Computed values

When Ba3Bi2MgO9 (P-3m1) is calculated with r²SCAN, the DOS(EF) is 0.019 per eV per atom.
When Cu3Ni3S8 (R-3m) is calculated with r²SCAN, the DOS(EF) is 0.53 per eV per atom.
When Ag2GeSbTe4 (P2/m) is calculated with r2SCAN+rVV10, the DOS(EF) is 0.27 per eV per atom.
We ran r²SCAN on Zr2Fe2Al (Cmmm) and found that its DOS(EF) is 0.55 per eV per atom.
We ran r²SCAN on MgSc3S4 (I4/mmm) and found that its DOS(EF) is 0.36 per eV per atom.
We ran r²SCAN on Sr3WN3 (Cmcm) and found that its DOS(EF) is 0.34 per eV per atom.
When Zr4ZnSnC2 (P-6m2) is calculated with r²SCAN, the DOS(EF) is 0.48 per eV per atom.
We ran r²SCAN on Y5ScS6 (C2/m) and found that its DOS(EF) is 0.46 per eV per atom.
We ran r²SCAN on Rb8Au5Br (I-4) and found that its DOS(EF) is 0.67 per eV per atom.
When NiPdTe (Pnma) is calculated with r²SCAN, the DOS(EF) is 0.48 per eV per atom.
We ran r²SCAN on ScMg3Zn8 (R3m) and found that its DOS(EF) is 0.34 per eV per atom.
When LaRuGe3 (I4mm) is calculated with r²SCAN, the DOS(EF) is 0.39 per eV per atom.
We ran r²SCAN on ordered Ba0.5Sr0.5Ga2 (P6/mmm) and found that its DOS(EF) is 0.50 per eV per atom.
We ran r²SCAN on Hf6CN (P-31c) and found that its DOS(EF) is 0.68 per eV per atom.
We ran r²SCAN on Ca2MgRh2In3 (Cm) and found that its DOS(EF) is 0.45 per eV per atom.
When Y4Ag3Sn (I4/mmm) is calculated with r²SCAN, the DOS(EF) is 0.60 per eV per atom.
When La2FeRuSi2 (P-4m2) is calculated with r²SCAN, the DOS(EF) is 0.66 per eV per atom.
When Fe2Pt9Ga (P4/mmm) is calculated with r²SCAN, the DOS(EF) is 0.69 per eV per atom.
We ran r²SCAN on Rh6Pt (C2/m) and found that its DOS(EF) is 1.31 per eV per atom.
When YAgIn5 (P4/mmm) is calculated with r²SCAN, the DOS(EF) is 0.39 per eV per atom.
We ran r²SCAN on Ag6ZnIn (R-3) and found that its DOS(EF) is 0.32 per eV per atom.
When SrMg4Pt (Pmma) is calculated with r²SCAN, the DOS(EF) is 0.52 per eV per atom.
When Nb2IrSe6 (C2/m) is calculated with r2SCAN+rVV10, the DOS(EF) is 0.18 per eV per atom.
When Y4Ga3 (R-3) is calculated with r²SCAN, the DOS(EF) is 0.65 per eV per atom.
We ran r²SCAN on La21Cr8Sn7C12 (R3m) and found that its DOS(EF) is 0.18 per eV per atom.
We ran r²SCAN on In2Ti3Se6 (P-1) and found that its DOS(EF) is 0.21 per eV per atom.
We ran r²SCAN on YZr2N3 (P-3m1) and found that its DOS(EF) is 0.26 per eV per atom.
When Ca3Mg12Rh4 (P63/mmc) is calculated with r²SCAN, the DOS(EF) is 0.47 per eV per atom.
When ScO (Pmmn) is calculated with r²SCAN, the DOS(EF) is 0.21 per eV per atom.
When Sc4AlN2S (P-6m2) is calculated with r²SCAN, the DOS(EF) is 0.41 per eV per atom.
We ran r²SCAN on LaMg2SnGe (I4mm) and found that its DOS(EF) is 0.48 per eV per atom.
When ordered VW0.8Mo0.2 (P4/mmm) is calculated with r²SCAN, the DOS(EF) is 0.79 per eV per atom.